DFT results

cubic Ho4NiGa12 in Im-3m, No. 229 by r²SCAN (remark: metallic, and in good metals electrons carry most of the heat) => B/G ratio 1.45, longitudinal wave speed c_L 4.46 km s⁻¹, S-wave velocity V_S 2.67 km s⁻¹, average sound velocity 2.96 km s⁻¹, θ_Debye 337 K, minimum lattice thermal conductivity κ_min 0.80 W/(m·K)
monoclinic MnRhPd6 in C2/m, No. 12 by r²SCAN => volume dependence of the magnetic moment, ∂ln m/∂ln V 0.90, incompressibility K 176 GPa
C8H5FO4 in P21/m by r2SCAN+rVV10 => calculated density 1.72 g/cc
monoclinic Pd2Cu2Ag2Au in C2/m, No. 12 by r²SCAN => CIELAB lightness L* 82, redness (a*) 1, yellowness (b*) 6, CIE 1976 a,b chroma 6
tetragonal LaNiAl6 in P4/mmm, No. 123 by r²SCAN => average Bader volume per La atom 23.1 Å3, average Bader volume per Ni atom 28.3 Å3, average Bader volume per Al atom 15.7 Å3
tetragonal LaPtCuAl2 in P4/nmm, No. 129 by r²SCAN => bare Drude plasma energy 4.55 eV, lowest of the three principal unscreened plasma energies 3.25 eV, lowest plasmon energy 13.62 eV, plasmonic quality factor −ε_1/ε_2 at 633 nm 0.79, total solar absorptance of an opaque surface 36 %, visible light transmittance of a 10 nm film 37 %
rhombohedral CaY2Zn9 in R-3m, No. 166 by r²SCAN => CIELAB lightness L* 77, redness (a*) 13, yellowness (b*) 5, CIE 1976 a,b chroma 14
cubic Mg3Cu2Al in Fd-3m, No. 227 by r²SCAN => Cu quadrupolar coupling constant C_Q (absolute value) 5.23 MHz, highest zero-field quadrupole resonance frequency of the Cu nuclei 2.62 MHz, aluminum electric field gradient (V_zz) -2.65 ×10²¹ V/m², Al quadrupolar asymmetry parameter η_Q 0.00, Al quadrupolar coupling constant C_Q (absolute value) 9.39 MHz, highest zero-field quadrupole resonance frequency of the Al nuclei 2.82 MHz
LaY2Mg3Pt3 in Amm2 by r²SCAN => CIELAB lightness L* 81, redness (a*) -4, yellowness (b*) 10, CIE 1976 a,b chroma 11
tetragonal La4SbTe3 in I4/mmm, No. 139 by r2SCAN+rVV10 => ρλ along the worst axis 21.0 ×10⁻¹⁶ Ω m²
trigonal TaNb2Te4Se2 in P3m1, No. 156 by r2SCAN+rVV10 => D(E_F) 0.36 per eV per atom
NaAc4Co3O12 in Im-3 by r2SCAN+U => average Bader volume per Na atom 5.9 Å3, average Bader volume per Co atom 6.8 Å3, average Bader volume per Ac atom 19.8 Å3, average Bader volume per O atom 11.5 Å3